## luzonite Ga3AlAs4 in P-43m, Ge on Al's site, an ordered alloy
r2SCAN results
unpaired electrons (charge +1): 0.0
unpaired electrons (charge 0): 1
local moment on the Ge atom (charge 0, in its PAW sphere): 0.12 μB